Computed values

| formula | symmetry | method | result |
|---|---|---|---|
| indium aluminum gallium antimonide In3AlGaSb5 | No. 8 | GGA-PBEsol | atomic volume 32.2 Å³ per atom |
| NaCu3OS | No. 160 | GGA-PBE | atomic volume 19.0 Å³ per atom |
| niobium nickel germanide Nb2Ni3Ge | No. 194 | GGA-PBE | heat of formation -0.34 eV atom⁻¹ |
| theta-aluminum(III) oxide | No. 12 | WC | hole conductivity effective mass (directional harmonic mean) 4.570 m₀ |